Calculated properties

Formula	Symmetry	Case	Method	Electron affinity [eV]
NiCl2	P63mc	sheet, 3 layers	DFT (LDA)	5.6